Calculated properties

C15 LaRh2, r2SCAN-relaxed structure
functional: HSE06 + Boltzmann transport with a constant mean free path
remark: the same calculation in r2SCAN missed its lab check
initial slope dρ_H/dB of the ordinary Hall resistivity at 295 K (negative if electron-like): 2.67 ×10⁻¹⁰ m³/C

amorphous SiO2 with 4.1 OH per nm², reaction O-H* + Mo(NtBu)2(NMe2)2 → O-Mo(NtBu)2(NMe2)* + HNMe2 (Mo(NtBu)2(NMe2)2 = bis(tert-butylimido)bis(dimethylamido)molybdenum) at a full inhibitor layer of trimethoxy(propyl)silane (bound by Si(nPr)(OMe)3 + H* → SiC5H13O2* + CH4O; 2.8 per nm²), less one molecule per cell,, 1.45 nm² cell, gas at 10 Pa
functional: transition-state theory on rev-vdW-DF2//r²SCAN+rVV10
remark: not checked against measurements; one patch of a glass that a learned potential made; the slab has a lower form; with estimated vibrations
activation energy for reaction out of the adsorbed state from the Arrhenius equation at 250 °C: 0.89 eV
log k (base 10, k in s⁻¹) for the surface reaction from the adsorbed state at 250 °C: 1.3
log10(k_rev/s⁻¹) at 250 °C: 8.7
Arrhenius activation energy of the gaseous product's desorption step, 250 °C: 0.86 eV
log10 of the rate coefficient for desorption of the gaseous product in s⁻¹ at 250 °C: 11.2
log10 of the reactive sticking coefficient at 250 °C: -11.3